Compound	Space group	Case	Theory	Remark	Common logarithm of the vacancy content per matrix atom that puts half of the He in He–vacancy complexes at 100 °C	Common logarithm of the vacancy content per matrix atom that puts half of the He in He–vacancy complexes at 400 °C	Common logarithm of the vacancy content per matrix atom that puts half of the He in He–vacancy complexes at 800 °C
Ti	P63/mmc	He trapped at a vacancy	r2SCAN+rVV10 on rescaled r2SCAN geometries	not checked against measurements	-19.2	-11.3	-7.5